Simulation summary

Task: estimate the r²SCAN+rVV10 result for CrNbN (P4/nmm).
Answer: E_f -0.88 eV per atom